crystal & space group & system & theory & result \\
\hline
SnGeSSe & P21/m & 2D form, 1-layer slab & rev-vdW-DF2 & mean distance to the nearest neighbour 2.549 Å; height between the outermost atoms 8.183 Å; lattice constant a 3.985 Å; lattice constant b 4.304 Å \\
fcc Rh(110) & - & 5.3 Å thick film & PBEsol & mean distance to the nearest neighbour 2.582 Å; distance between the film's outermost nuclei 3.753 Å; shortest distance between two atoms 2.582 Å \\
Hf2Zr2CN3 & R3m & (11-20) surface, 4.8 Å film & PBEsol & mean distance to the nearest neighbour 2.182 Å; distance between the film's outermost nuclei 3.300 Å; shortest distance between two atoms 2.104 Å \\
face-centered cubic Pd(111) & - & 13.7 Å thick film & PBE & mean distance to the nearest neighbour 2.786 Å; distance between the film's outermost nuclei 11.40 Å; shortest distance between two atoms 2.784 Å \\
Cd2ZnSe3 & I-4m2 & (100) surface, 6.4 Å film & PBE & mean distance to the nearest neighbour 2.547 Å; distance between the film's outermost nuclei 4.680 Å; shortest distance between two atoms 2.446 Å \\
Ni2GeSi & - & (100)-oriented film, around 9 angstroms thick, outermost germanium swapped out for vanadium & PBEsol & mean distance to the nearest neighbour 2.318 Å; height between the outermost atoms 7.655 Å; distance from a replaced site to the nearest atom of the rest of the film 2.426 Å \\
PdNiSi4(11-20) & R-3m & 5.9 Å thick film & PBEsol & mean distance to the nearest neighbour 2.350 Å; distance between the film's outermost nuclei 4.190 Å; shortest distance between two atoms 2.296 Å \\
wolframite-type MgWO4 & P2/c & (001) surface, 7.4 Å film & PBEsol & mean distance to the nearest neighbour 1.850 Å; distance between the film's outermost nuclei 6.786 Å; shortest distance between two atoms 1.767 Å \\
B1 KF(001) & - & 16.3 Å thick film & PBE & mean distance to the nearest neighbour 2.691 Å; distance between the film's outermost nuclei 13.54 Å; shortest distance between two atoms 2.678 Å \\
MgGeN2(11-20) & P3m1 & 9.7 Å thick film & PBE & mean distance to the nearest neighbour 1.878 Å; distance between the film's outermost nuclei 8.624 Å; shortest distance between two atoms 1.757 Å \\
Fe3Ni & - & (111)-oriented film, around 8 angstroms thick, outermost iron swapped out for molybdenum & PBEsol & mean distance to the nearest neighbour 2.422 Å; height between the outermost atoms 6.344 Å; distance from a replaced site to the nearest atom of the rest of the film 2.487 Å \\
CoPtGeSi(001) & P21 & 11.0 Å thick film & PBEsol & mean distance to the nearest neighbour 2.359 Å; distance between the film's outermost nuclei 9.060 Å; shortest distance between two atoms 2.304 Å \\
GeO2 & - & (101)-oriented film, around 7 angstroms thick, outermost oxygen swapped out for sulfur & LDA & mean distance to the nearest neighbour 1.942 Å; height between the outermost atoms 7.520 Å; distance from a replaced site to the nearest atom of the rest of the film 2.204 Å \\
wurtzite ZnS(11-20) & - & 3.8 Å thick film & PBE & mean distance to the nearest neighbour 2.266 Å; distance between the film's outermost nuclei 2.178 Å; shortest distance between two atoms 2.266 Å \\
YScAlN3(11-20) & P3m1 & 6.4 Å thick film & PBEsol & mean distance to the nearest neighbour 2.004 Å; distance between the film's outermost nuclei 5.234 Å; shortest distance between two atoms 1.858 Å \\
HfVS4 & C2/m & 2D form, 2-layer & PBE+D3(BJ) & mean distance to the nearest neighbour 2.406 Å; height between the outermost atoms 8.633 Å; mean spacing of the layers 5.632 Å \\